Formula & Symmetry & Case & Functional & Result \\
\hline
trigonal Ga$_{7}$AlP$_{4}$As$_{4}$ & No. 156 & Ge atom occupying an As lattice site ($\mathrm{Ge_{As}}$) (site 4 of 4), 1 in 12 & r2SCAN meta-GGA & ΔE$_{sub}$ 1.46 eV \\
MgLaAu2Zn2 & P-3m1 & - & r2SCAN meta-GGA & density of states N(E) averaged over approximately E$_{F}$ ± 0.2 eV 0.561 states/eV per atom \\
monoclinic FeAg$_{4}$Pd$_{2}$Cu$_{2}$ & No. 8 & - & DFT (PBEsol) & calculated band gap 0.00 eV \\
orthorhombic Ru$_{6}$Co$_{6}$CuNi$_{3}$ & No. 42 & - & DFT (PBEsol) & net magnetic moment μ 0.61 μB/atom \\